Formula; Space group; System; Functional; Cell volume per atom [Å³ per atom]
Ba2 Cu1 Ni3 P8; No. 115; -3.6% uniaxial strain along [110]; r2SCAN; 17.6